crystal	space group	method	remark	lowest plasmon energy (best-conducting or mean polarization) [eV]
Ti4Mn3Pt	Pmmm	r2SCAN, for the best-conducting or the mean polarisation	above a zero of ε1 at 0.88 eV that is too damped to count	14.90